ωB97M-V//ωB97X-D3(BJ) run on gas-phase reaction ZrCl3(OSiH3)⁻ → ZrCl2(OSiH3) + Cl⁻ (remark: not checked against measurements) finished: energy change on dissociation at 0 K = 2.69 eV
LAK on r²SCAN geometries run on a-In–Ga–Zn–O with cation ratio In:Ga:Zn = 5:1:6, In atom (bonded to 4 O at 1.98 to 2.22 Å), defect-free, melt-quenched sample 3 (remark: such values missed their lab check, which had only other elements; a learned potential made the glass) finished: ¹¹⁵In quadrupole coupling C_Q (eQV_zz/h) = -456 MHz
harmonic transition-state theory on optB88-vdW//rev-vdW-DF2 run on the reaction cyclo[C(CH3)(SiH2)CHCHCHCH]* → cyclo[C(CH3)(SiH)CHCHCHCH]* + H* on Si-terminated PtSi(011) (axes b < a < c) (remark: the same calculation in rev-vdW-DF2 missed its lab check on barriers; the saddle has no imaginary mode on a rigid slab) finished: 200 °C forward rate constant, log10(k/s⁻¹) = 4.9, 300 °C forward rate constant, log10(k/s⁻¹) = 6.2, 400 °C forward rate constant, log10(k/s⁻¹) = 7.2, lg(k_rev/s⁻¹) at 300 °C, site-normalised, unit coverages = 5.4
HSE06 ΔSCF on r²SCAN geometries run on Si, Au_Si–H_i pair, charge -2, atom: Si with 3 Si at 2.32 to 2.34 Å and 1 Au at 2.40 Å, 2.4 Å from the defect (remark: such values missed their lab check; one k-point can split like atoms by about 0.3 eV; the frozen core may make Si's shifts 10 to 20% too large) finished: binding-energy shift of the Si 2p photoemission peak from its position in the defect-free material = -1.15 eV